| Compound | Symmetry | Theory | Remark | ΔH_mix relative to SnCN₂H₅I₃ (Amm2) and SnCN₂H₅Br₃ (Amm2) [meV atom⁻¹] |
|---|---|---|---|---|
| SnCN₂H₅IBr₂ | Pm | PET-MAD-S 1.6 (machine-learned potential) | doubtful: the cell and its end members may not have kept one structure | 7.970 |